First-principles data

With GGA-PBEsol, we obtain for BeZnTe2 in P-4m2, No. 115 (uniaxial strain ∥ [001]: -0.75%) an energy relative to the unstrained cell of 0.297 meV/atom and a uniaxial stress, positive in tension of -0.431 GPa.
With r²SCAN, we obtain for ordered BaMg0.5Cd0.5ZnAu2 in C222, No. 21 a density of states within about 0.4 eV of the Fermi level of 0.433 states/eV per atom, a shear modulus (Hill average) of 16.18 GPa, a Young's modulus (Hill average) of 44.35 GPa, a highest zone-centre vibration of the computed cell of 243.1 cm⁻¹, an energy of mixing from BaMgAu2Zn and BaCdAu2Zn in the I-4m2 structure of -3.113 meV/atom and a Poisson's ratio (Hill average) of 0.370.